{"formula": "gas-phase reaction Rh(EtCp)(chd) + H2 → RhH(chd) + EtCpH", "case": "chd: 1,3-cyclohexadiene", "xc": "ωB97M(2)//PBE0-D3(BJ)", "remark": "not checked against measurements", "enthalpy of reaction at 298 K [kJ mol⁻¹]": 275.8}